| Compound | Symmetry | System | Method | Remark | Result |
|---|---|---|---|---|---|
| TlCaI$_3$ | - | substitutional Cd impurity at the Tl site (CdTl) in a sheet, 1 in 6 | r2SCAN+rVV10 | doubtful: it includes the strain energy of another functional's geometry | energy of substitution 1.35 eV |
| Ga$_4$InTe$_7$ | #31 | - | PET-OMat-S (machine-learned potential) | - | formation energy per atom -0.29 eV/atom |
| NaSr4B3N6 | Im-3m | neutral Na interstitial, 28-atom cell, from the pure elements | HSE06 | doubtful: it includes the strain energy of another functional's geometry | ΔE$_f$ 4.11 eV |
| Nb$_{17}$HfC$_{15}$ | #8 | - | r2SCAN | - | cell length a 10.50 Å; cell length b 9.513 Å; c lattice constant 8.972 Å |
| ScBN2 | C2/m | (001) surface, 14.6 Å film | r2SCAN+rVV10 | - | E$_{vac}$ − E$_{VBM}$ 4.28 eV |
| Ti2NbCo4Ge4 | Immm | - | PBEsol | - | density of states within about 0.4 eV of the Fermi energy 0.742 states/eV per atom; mixing enthalpy with respect to Immm Ti$_3$Co$_4$Ge$_4$ and Immm Nb$_3$Co$_4$Ge$_4$ -6.106 meV per atom |
| (100) Ni$_2$LaSi$_2$ surface | #129 | 8.1 Å film | HSE06 | - | density of states within about 0.2 eV of the Fermi energy 0.258 states/eV per atom |
| InZnBa$_2$ | - | (110)-cut slab, about 14 Å thick, with Y for the outermost Ba | r2SCAN | doubtful | density of states within about 0.2 eV of the Fermi energy 0.580 states/eV per atom |
| Bi2OSF2 | Pmc21 | - | HSE06 | - | theoretical minimum direct band gap 3.347 eV; orientationally averaged effective hole mass (harmonic average) 1.232 m_e |
| Zn$_2$BeTe$_3$ | - | (100)-cut slab, about 8 Å thick ({110} on the underlying cubic axes) | PBEsol | - | theoretical E$_g$ 1.93 eV |
| AlFe$_5$Ti$_4$ | #123 | - | PBEsol | without LO-TO splitting | highest Γ-point phonon frequency 406 cm^-1 |
| PtSn$_2$TaSe$_8$ | #6 | neutral Se vacancy (VSe) (site 6 of 8), 36-atom cell | r2SCAN+D3(BJ) | - | density of states within about 0.4 eV of the Fermi energy 0.222 states/eV per atom |
| NpN | Fm-3m | (001) surface, 4.8 Å film | LDA | doubtful: differences from other cells or methods may come from unequal k-meshes, smearings or other settings | largest atomic spin magnetic moment 2.746 Bohr magnetons |
| Sn$_2$AsTe | #160 | - | PBEsol | - | Debye temperature from elastic constants 185.8 K |
| Ga$_2$Co$_5$Fe | #139 | substitutional Li impurity at the Ga site (LiGa), 1 in 8 | r2SCAN | - | energy of substitution 0.45 eV |
| Ti$_5$Ge$_3$N | #193 | neutral N on the Ge site (NGe), 36-atom cell, from the pure elements | HSE06 | doubtful: it includes the strain energy of another functional's geometry | ΔE$_f$ 1.73 eV |